Calculated properties

Compound	Space group	Case	Theory	Remark	Result
PtSnS2SeTe	Pm	two-dimensional (2D) nanosheet, thickness 1 layer	PBE+D3(BJ)	-	cleaving energy 0.5 J m⁻²
Si2CGe	P3m1	neutral Si vacancy (next to 4 Ge), 32-atom cell, from the pure elements	DFT-LDA	doubtful: it includes the strain energy of another functional's geometry	formation energy E_f -0.9 eV
ordered LiTa0.5Nb0.5O3	Amm2	-	MACE-MPA-0 (machine-learned potential)	-	isotropic shear modulus μ (Hill approximation) 16.62 GPa; Hill Young's modulus EH 45.87 GPa; isotropic Poisson ratio (VRH) 0.380; vL (polycrystal) 4.446 km s⁻¹; shear sound speed (polycrystalline) 1.958 km s⁻¹; Debye temperature from elastic constants 268.7 K
TiNbAl6	C2/m	Ga substituting for Al (next to 8 Al, 1 Nb and 3 Ti), 1 in 18	PW91	doubtful: it includes the strain energy of another functional's geometry	substitution energy E_sub 0.1 eV
ScN	-	(001) film, about 11 Å thick, with Al for the outermost Sc	LAK	-	theoretical band-gap energy 0.9 eV
ordered Sn0.25Si0.75	R3m	neutral Sn_Si defect (next to 3 Si and 1 Sn), cell size N_atoms = 28	rSCAN	-	theoretical max. energy gap near EF 0.438 eV; theoretical energy gap between occupied and unoccupied states 0.438 eV
tetragonal YC2	I4/mmm	neutral C vacancy, 24-atom cell, C-rich	PET-MAD-S 1.6 (machine-learned potential)	-	formation energy E_f 0.8 eV
InLiS2	-	thin (11-20)-oriented layer, thickness t ≈ 8 Å (ordered-cell indices), Te substitution at the outermost S sites	DFT (PBEsol)	-	nearest-neighbor distance averaged over all atoms 2.490 Å; distance between the outermost atomic planes 7.257 Å; nearest-neighbour distance from a substitution site to the rest of the slab 2.713 Å